Calculated properties

crystal; symmetry; case; functional; result
Ba2ZrTiO6; Pmm2; -; DFT (PBE); calculated direct gap E_g,dir 2.320 eV
rhombohedral BaNiSe₂; R-3m; -; DFT (PBEsol); magnetic moment 0.00 Bohr magnetons per atom
orthorhombic NiGe₂; Cmce; -; DFT (PBEsol); density of states within about 0.4 eV of the Fermi energy 0.368 states/eV per atom
cubic Hf₃NbO₈; Pm-3m; P = 1.5 GPa; DFT (PBE); calculated band gap 0.00 eV